| compound | case | theory | Ir-H bond length (bond that breaks during the reaction) [Å] | Mayer bond order for the iridium–hydrogen bond that undergoes cleavage in the reaction | Zn-C bond length (bond that breaks during the reaction) [Å] | Mayer bond order for the zinc–carbon bond that undergoes cleavage in the reaction | Ir–C distance (bond formed in the reaction) [Å] | Mayer bond order (MBO) of the Ir–C bond created during the reaction |
|---|---|---|---|---|---|---|---|---|
| prereaction complex for the ligand exchange IrH(CO)₄(g) + Zn(C₂H₅)₂(g) → Ir(C₂H₅)(CO)₄(g) + ZnH(C₂H₅)(g) | S = 0 | ωB97X-D3(BJ) | 1.62 | 0.76 | 1.97 | 0.99 | 3.96 | 0.00 |